At the r²SCAN level, cubic ordered Cd0.75Hg0.25S in P-43m, cubic shows a max. Γ phonon freq. (computed cell) of 286.0 cm-1 and an energy relative to the composition-weighted average of CdS and HgS in their F-43m forms of 2.123 meV per atom. According to PET-OMat-S (machine-learned potential), rhombohedral ordered Sn0.75Ge0.25O2 in R-3, rhombohedral has a max. Γ phonon freq. (computed cell) of 638.0 cm-1 and an energy relative to the composition-weighted average of SnO2 and GeO2 in their Pa-3 forms of 5.236 meV per atom. At the PET-MAD-S 1.6 (machine-learned potential) level, SrMg2PtPb in Fmm2 shows a max. Γ phonon freq. (computed cell) of 279.6 cm-1. According to MACE-MPA-0 (machine-learned potential), tetragonal TiGd3O in P-4m2, tetragonal (lattice fixed to that of Gd3ZrO) has a max. Γ phonon freq. (computed cell) of 361.9 cm-1.